Simulation summary

Formula  Symmetry  System  Functional  Result
3R-MoS2  -  Pt(Mo) center  r²SCAN+rVV10  distance from the Pt atom to its nearest neighbour, S (charge +1) 2.31 Å; displacement of the Pt atom from the lattice site (charge +1) 0.55 Å; distance from the Pt atom to its nearest neighbour, S (charge -1) 2.31 Å; displacement of the Pt atom from the lattice site (charge -1) 0.65 Å; distance from the Pt atom to its nearest neighbour, S (charge -2) 2.31 Å; displacement of the Pt atom from the lattice site (charge -2) 0.67 Å
wurtzite CdS  P63mc  interstitial Pt  HSE06  distance from the Pt atom to its nearest neighbour, S (charge +2) 2.40 Å; distance from the Pt atom to its nearest neighbour, S (charge +1) 2.24 Å; distance from the Pt atom to its nearest neighbour, S (charge 0) 2.29 Å